Simulation summary

With HSE06+SOC, we obtain for valence-band holes in monoclinic CaN10Si7 (Pc) a Seebeck coefficient at 300 K and a carrier concentration of 1e+18 cm⁻³ of 680 μV/K, a Seebeck coefficient at 300 K and a carrier concentration of 1e+19 cm⁻³ of 482 μV/K, a Seebeck coefficient at 300 K and a carrier concentration of 1e+20 cm⁻³ of 286 μV/K and a Seebeck coefficient at 300 K and a carrier concentration of 1e+21 cm⁻³ of 108 μV/K.
Calculations on hexagonal Rb2S2 (rubidium sulfide) (P-62m) with r²SCAN+rVV10 yield a Rb RMS displacement per axis at 0 K of 0.055 Å and a S RMS displacement per axis at 0 K of 0.065 Å.
With DFT-r2SCAN, we obtain for Mg2SnGeP4 (I-4) a refractive index n⊥ for polarisation normal to c of 2.839 and a refractive index nc (E ∥ c) of 2.947.
With r²SCAN+U, we obtain for rhombohedral B2GeNiO6 (R-3) (T/K = 600) a third-order anharmonic force in classically sampled thermal configurations as a percent of the harmonic force of 17, a percentage of the inverse lifetime of heat-carrying phonons due to four-phonon collisions of 7 and a percentage of lattice thermal conductivity from wave-like tunnelling of 5.
Calculations on trigonal Zr10Ga6N (zirconium gallium nitride) (P-31m) with DFT-r2SCAN yield a phonon energy ħω below which 50% of the resistivity ρ(77 K) arises of 10 meV.
Calculations on orthorhombic perovskite NbO3Rb with DFT-r2SCAN (remark: without LO-TO splitting) yield an ω_max(Γ) of 640 cm-1.
With r²SCAN+U, we obtain for Cu2ScCrO4 (P-3m1) (at 300 K) a lattice thermal conductivity of 33 W m⁻¹ K⁻¹, a lattice thermal conductivity κ_pure of isotopically pure material of 34 W m⁻¹ K⁻¹, a polycrystalline lattice thermal conductivity (100 nm grain size) of 16 W m⁻¹ K⁻¹, a lattice thermal diffusivity of 12 mm²/s, a CV of 2.68 MJ/(m³ K) and a heat-capacity-weighted phonon–phonon linewidth in per cent of frequency of 1.3.
Calculations on monoclinic CaSn2F6 (calcium tin fluoride) (C2/c) (T/K = 300) with DFT-r2SCAN yield a third-order anharmonic force in classically sampled thermal configurations as a percent of the harmonic force of 22, a percentage of the inverse lifetime of heat-carrying phonons due to four-phonon collisions of 11 and a percentage of lattice thermal conductivity from wave-like tunnelling of 35.
Calculations on D019 WIr3 (P63/mmc) (at 600 K) with DFT-r2SCAN (remark: metallic, and in good metals electrons carry most of the heat; by r2SCAN, their part is 41 W/(m K) at 300 K; the lattice part leaves out scattering by electrons, so may be too high) yield a lattice thermal conductivity along the a axis of 8.9 W m⁻¹ K⁻¹, a lattice thermal conductivity along [010] of 8.9 W m⁻¹ K⁻¹ and a lattice part of the thermal conductivity along c of 15 W m⁻¹ K⁻¹.
Calculations on triclinic H4Na2O7Te2 (P-1) with DFT-r2SCAN yield a dimensionless Fröhlich coupling strength for electrons of 5.94, a Fröhlich coupling constant α for holes of 7.38 and an average longitudinal optical (LO) phonon energy of 51 meV.
Calculations on cervantite (O2Sb) with DFT-r2SCAN yield a na of 2.232, a refractive index nb (E ∥ b) of 2.110 and a refractive index nc (E ∥ c) of 2.230. In experiments on it, the refractive index is 2 (cervantite, at 589 nm) and the refractive index is 2 (cervantite, at 589 nm, single value listed).
With r²SCAN+rVV10 and r²SCAN, we obtain for Mg3Se2S (Cc) (remark: signs depend on the cell's orientation) a d31 of 2.9 pC/N, a d32 of 2.9 pC/N, a d33 of -5.8 pC/N and a d35 of -0.1 pC/N.
Calculations on tetragonal SrLaCrO4 (strontium lanthanum chromium oxide) (I4mm) (T/K = 300) with r²SCAN+U yield a frequency at which the normalised accumulated lattice thermal conductivity for 100 nm crystallites reaches 50% of 103 cm-1 and a frequency at which the normalised accumulated lattice thermal conductivity for 100 nm crystallites reaches 90% of 379 cm-1.
With r²SCAN+SOC, we obtain for electrons in CuZn2AlS4 (I-42m) a Seebeck coefficient at 300 K and a carrier concentration of 1e+18 cm⁻³ of -301 μV/K, a Seebeck coefficient at 300 K and a carrier concentration of 1e+19 cm⁻³ of -126 μV/K and a Seebeck coefficient at 300 K and a carrier concentration of 1e+20 cm⁻³ of -34 μV/K.
Calculations on orthorhombic Ca5Al2Sb6 (calcium aluminum antimonide) (Pbam) with DFT-r2SCAN yield an orientationally averaged static dielectric constant ε(0) of 17.8, an average polar phonon energy of 25 meV and a mean energy of the phonon modes ⟨Eph⟩ of 18 meV.
Calculations on alpha-GaLiO4Si with DFT-r2SCAN yield an ion-clamped dielectric constant of 2.68, an ionic dielectric constant of 3.06, an index of refraction (n) of 1.64, an optical birefringence of 0.020, a reflectivity below the band gap of 0.058 and an electronic polarizability of 6.96 Å³ per formula unit.
With HSE06+SOC, we obtain for orthorhombic BaCaZnP2 (barium calcium zinc phosphide) (Cmc2_1) an undoped electrical conductivity over relaxation time along the a axis at 600 K of 8.7e-05 ×10¹⁸ per Ω m s, an undoped electrical conductivity over relaxation time along the a axis at 900 K of 0.0078 ×10¹⁸ per Ω m s, an intrinsic electrical conductivity in the b direction divided by the relaxation time at 600 K of 1.6e-05 ×10¹⁸ per Ω m s, an intrinsic electrical conductivity in the b direction divided by the relaxation time at 900 K of 0.0014 ×10¹⁸ per Ω m s, a σc/τ (undoped, 600 K) of 5.2e-05 ×10¹⁸ per Ω m s and a σc/τ (undoped, 900 K) of 0.0043 ×10¹⁸ per Ω m s.
With r²SCAN+U, we obtain for rhombohedral Sr3CoScO6 (strontium cobalt scandium oxide) (R-3c) an average volume per atom of 13.0 Å^3/atom.
With DFT-r2SCAN, we obtain for tetragonal Al2B2F2O6Sn (I4_1/amd) (T/K = 300) a third-order anharmonic force in classically sampled thermal configurations as a percent of the harmonic force of 12, a percentage of the inverse lifetime of heat-carrying phonons due to four-phonon collisions of 8 and a percentage of lattice thermal conductivity from wave-like tunnelling of 13.
With DFT-r2SCAN, we obtain for 33R-CSi (T/K = 600) a frequency ω at which the normalized cumulative κL reaches 50% of 205 cm-1 and a frequency ω at which the normalized cumulative κL reaches 90% of 399 cm-1.
With DFT-r2SCAN, we obtain for rhombohedral CaSc2TiO6 (calcium scandium titanium oxide) (R3) an average Ca vibrational frequency ωav of 234 cm-1, an average Sc vibrational frequency ωav of 282 cm-1, an average Ti vibrational frequency ωav of 306 cm-1 and an average O vibrational frequency ωav of 421 cm-1.
With DFT-r2SCAN, we obtain for trigonal As2HgO6 (P-31m) an averaged Hg self-IFC of 102 N/m, an averaged As self-IFC of 568 N/m and an averaged O self-IFC of 271 N/m.
With DFT-r2SCAN, we obtain for orthorhombic SrO3 (strontium oxide) (Aea2) (remark: without LO-TO splitting) an ω_max(Γ) of 917 cm-1.
Calculations on tetragonal SrHfN2 (strontium hafnium nitride) (P4/nmm) (T/K = 300) with DFT-r2SCAN yield a lattice thermal conductivity along the a axis of 6.9 W m⁻¹ K⁻¹, a lattice thermal conductivity along [010] of 6.9 W m⁻¹ K⁻¹ and a lattice part of the thermal conductivity along c of 5.6 W m⁻¹ K⁻¹.